First-principles data

formula  space group  case  functional  result
monoclinic Al<sub>5</sub>P<sub>4</sub>As(010)  Cm  7.8 Å film  HSE06 hybrid DFT  surface energy 0.94 J/m2
tetragonal CoGaGe(100)  P4/nmm  3.9 Å film  DFT-LDA  calculated band gap 0.00 eV
orthorhombic La<sub>2</sub>PtAs(010)  Cmcm  11.8 Å film  DFT (PBEsol)  surface energy 0.63 J/m2
Ga5PAs4  I-4m2  (100) surface, 6.0 Å film  r2SCAN meta-GGA  surface energy 0.79 J/m2